Simulation summary

[PET-OMAD-S (machine-learned potential)] chromium germanide (Cr3Ge) (space group Pm-3n), Si(Ge), 1/8 substitution: substitution energy = -0.9 eV
[r²SCAN+SOC] rock-salt ScSe (space group Fm-3m), Nb substituting for Sc, 1 in 16 (remark: doubtful): substitution energy = 2.7 eV
[GGA-PBEsol] vanadium sulfide (V5S4) (space group I4/m), C(S), 1/12 substitution: substitution energy = 2.4 eV
[GGA-PBEsol] A15 V3Pt (space group Pm-3n), Cu substituting for Pt, 1 in 8: substitution energy = 1.9 eV
[HSE] intermetallic BaZn2Ga6 (space group P4/mmm), Li(Ga) (10-fold site), 1/24 substitution: substitution energy = -0.8 eV
[optPBE-vdW] Na2BSO4F3 (space group P-1), Mg substituting for Na (next to 3 F and 3 O), 1 in 8 (remark: doubtful: it includes the strain energy of another functional's geometry): substitution energy = 2.7 eV
[HSE] Li2MnBr4 (space group Cmmm), Pt substituting for Li, 1 in 8: substitution energy = 4.5 eV
[HSE06+D3(BJ)] 1T-zirconium(IV) telluride, Lu(Zr), 1/9 substitution (remark: doubtful: it includes the strain energy of another functional's geometry): substitution energy = -0.4 eV
[r²SCAN+rVV10] Be2SeTe (space group I-42d), I substituting for Se, 1 in 16 (remark: doubtful: it includes the strain energy of another functional's geometry): substitution energy = 2.8 eV
[r²SCAN] B2 VRu (space group Pm-3m), Li(V), 1/16 substitution: substitution energy = -0.8 eV
[BEEF-vdW] ScAs3S6 (space group P2_1/m), O(S) (site 2 of 6), 1/24 substitution (remark: doubtful: it includes the strain energy of another functional's geometry): substitution energy = -1.2 eV
[MS0] Ti3S5Te (space group P3m1), Sb(Te), 1/4 substitution (remark: doubtful: it includes the strain energy of another functional's geometry): substitution energy = 0.9 eV
[optB86b-vdW] intermetallic Zr5Ru (space group P4/mmm), Ti(Zr) (site 3 of 3), 1/20 substitution (remark: doubtful: it includes the strain energy of another functional's geometry): substitution energy = 0.2 eV
[vdW-DF3-opt1] La2Ru2CGe2 (space group C2/m), S(C), 1/4 substitution (remark: doubtful: it includes the strain energy of another functional's geometry): substitution energy = -1.7 eV
[rVV10] RhTe6Br3 (space group R-3c), Se(Br), 1/12 substitution: substitution energy = 1.6 eV
[DFT-LDA] potassium zinc antimonide (KZnSb) (space group P-6m2), In(Zn), 1/8 substitution (remark: doubtful: it includes the strain energy of another functional's geometry): substitution energy = 0.7 eV
[GGA-PBEsol] titanium aluminum carbide (Ti3AlC) (space group R-3m), Ni(Al), 1/7 substitution: substitution energy = 0.9 eV
[rev-vdW-DF2] intermetallic In4Au3SnBi (space group P3m1), Ge(In) (site 4 of 4), 1/16 substitution (remark: doubtful: it includes the strain energy of another functional's geometry): substitution energy = 0.4 eV
[r²SCAN+D3(BJ)-ATM] Ga7N2P2As3 (space group P1), O(N) (site 2 of 2), 1/4 substitution (remark: doubtful): substitution energy = -1.7 eV
[DFT-LDA] HfSnS2Se2 (space group C2/m), Br substituting for S (next to 3 Sn), 1 in 8 (remark: doubtful: it includes the strain energy of another functional's geometry): substitution energy = -0.4 eV
[r²SCAN] La4P3Sb (space group Pmmm), C(P) (site 2 of 2), 1/12 substitution: substitution energy = 5.1 eV
[PET-OMat-S (machine-learned potential)] Pb3S2Te (space group C2/c), Ag(Pb) (site 1 of 2), 1/18 substitution: substitution energy = 1.0 eV
[r²SCAN+SOC] intermetallic PdZnIn4 (space group P4/mmm), Al(In), 1/16 substitution (remark: doubtful: it includes the strain energy of another functional's geometry): substitution energy = 0.1 eV
[HSE] YCd2BiO6 (space group R3), W substituting for Bi, 1 in 4 (remark: doubtful: it includes the strain energy of another functional's geometry): substitution energy = -4.4 eV